- Si<sub>5</sub>Sn<sub>3</sub> [P3m1], Si-site Mg (MgSi) (site 3 of 5), sublattice concentration 1/20: PBE substitution energy 1.0 eV
- AlAsGaN [P3m1]: PBE+D3(BJ) (remark: doubtful) electronic density of states near the Fermi level (within about 0.4 eV) 0.117 states/eV per atom
- GeAlAsSe [P4/mmm], (110) surface, 16.4 Å film: PBE electronic density of states near the Fermi level (within about 0.2 eV) 0.206 states/eV per atom
- Al<sub>5</sub>As<sub>3</sub>PSb [Imm2], (010)-oriented surface, 4.1 Å thick film: PBE nearest-neighbor distance averaged over all atoms 2.414 angstrom, extent of the slab's atomic coordinates along the surface normal 3.518 angstrom, minimum distance between any two atoms 2.300 angstrom
- LaNiBN [P4/nmm], (100) surface, 5.6 Å film: PBE electronic density of states near the Fermi level (within about 0.2 eV) 0.521 states/eV per atom
- aluminium arsenide, film, in (110) orientation,, ~12 Å thick, outermost As replaced by N: r2SCAN nearest-neighbor distance averaged over all atoms 2.192 angstrom, thickness between the outermost atoms 8.620 angstrom, minimum distance d<sub>min</sub> from a substitution site to any atom in the rest of the slab 1.857 angstrom
- hafnium zirconate [P2<sub>1</sub>/m]: LDA (remark: doubtful: it includes the strain energy of another functional's geometry) formation energy -3.9 eV per atom
- H<sub>3</sub>MgNi [Pm-3m]: SCAN electronic density of states near the Fermi level (within about 0.4 eV) 0.119 states/eV per atom